Simulation summary

1. Li16Hf8WMo7O48 (R3), gap: HSE06, wavelength: 248, period: 100, width: 30, height: 150: r2SCAN+U with the gap of HSE06, with independent particles film's refractive index n at 248 nm 2.76, film's extinction coefficient k at 248 nm 1.60
2. zirconium diselenide (ZrSe2) (R-3m), gap: HSE06, wavelength: 248, period: 100, width: 30, height: 150: r2SCAN with the gap of HSE06, with independent particles film's refractive index n at 248 nm 3.13, film's extinction coefficient k at 248 nm 1.27